Within BEEF-vdW on rescaled rev-vdW-DF2 geometries, subsurface interstitial N under the Si-terminated tetragonal MoSi2(112) surface (1.2 N atoms/nm², most stable site up to 2.15 Å deep) (remark: the same calculation in rev-vdW-DF2 missed its lab check on pure metals) is found to have a ΔE$_{abs}$ for NH$_{3}$(g) → N(abs) + 3/2 H$_{2}$(g) (negative if exothermic) of 1.93 eV and an energy relative to adsorbed N of 1.94 eV.
Within DFT-LDA, HfO$_{2}$ in the tetragonal P42/nmc phase with 12.5% aluminum and 12.5% tantalum substitution on the cation sublattice (fully relaxed Hf$_{24}$Al$_{4}$Ta$_{4}$O$_{64}$ supercell, one special quasi-random structure) (remark: the same calculation in r2SCAN+rVV10 missed its lab check; the tetragonal cell is distorted, and is tetragonal only on average) is found to have an energy above the polar orthorhombic phase (Pca2_1) of 2.9 meV per formula unit.
Al(CH$_{3}$)ClF adsorbate on Al$_{3}$Ti(110), Al-terminated was studied in rev-vdW-DF2 (remark: this method missed its lab check on binding energies), where its harmonic Gibbs free energy of adsorption at 10 Pa and 200 °C equals -0.47 eV, its harmonic Gibbs free energy of adsorption at 10 Pa and 300 °C equals -0.21 eV and its harmonic Gibbs free energy of adsorption at 10 Pa and 400 °C equals 0.06 eV.
the gas-phase electron-impact dissociative ionization MnO$_{2}$Cl + e⁻ → O⁺ + MnOCl + 2e⁻ was studied in r2SCAN-D4//ωB97X-D3(BJ) (remark: not checked against measurements; a ground state's spin is unsure), where its thermochemical onset at 0 K equals 18.38 eV.